Calculated properties

One impact of a neutral 25 eV Ar atom on initially bare TiN(100), after adding 8.4 Cl per nm² (impinging along the normal 0.1 Å from the top atom (Cl), path 0.10 Å from Cl raised 2.2 Å above the top and 0.10 Å from Ti at the top, 0 K substrate, depth positive below the host's top atom, negative above) was studied in r2SCAN molecular dynamics (remark: one trajectory, not a mean), where its projectile kinetic energy at 1.2 fs equals 25.02 eV, its projectile kinetic energy at 7.1 fs equals 24.93 eV, its projectile kinetic energy at 13.1 fs equals 23.79 eV, its projectile kinetic energy at 19.4 fs equals 17.10 eV, its projectile kinetic energy at 26.1 fs equals 4.44 eV and its projectile kinetic energy at 35.5 fs equals 0.26 eV.
One impact of a neutral 15 eV Ar atom on single WS2 sheet (0° (normal) incidence, 0.49 Å from S at the surface top and 1.42 Å from W 1.6 Å below the top, 0 K, depth below the topmost host atom, negative for positions above it) was studied in r2SCAN molecular dynamics (remark: one trajectory, not a mean), where its projectile kinetic energy at 1.3 fs equals 15.01 eV, its projectile kinetic energy at 8.9 fs equals 14.90 eV, its projectile kinetic energy at 16.7 fs equals 13.87 eV, its projectile kinetic energy at 25.1 fs equals 8.95 eV, its projectile kinetic energy at 29.3 fs equals 5.47 eV and its projectile kinetic energy at 42.4 fs equals 1.10 eV.
Within r2SCAN molecular dynamics, one impact of a neutral 35 eV Ar atom on fluorinated monoclinic HfO2(-111) with 18.3 × 10¹⁴ F atoms/cm² (impinging along the normal 0.1 Å from the top atom (F), path 0.08 Å from F raised 1.8 Å above the top and 0.69 Å from Hf at the top, 0 K substrate, depth positive below the host's top atom, negative above) (remark: the total energy wasn't well conserved; one trajectory, not a mean) is found to have a projectile kinetic energy at 82.7 fs of 0.24 eV, a projectile kinetic energy at 124 fs of 0.25 eV and a projectile kinetic energy at 166 fs of 0.24 eV.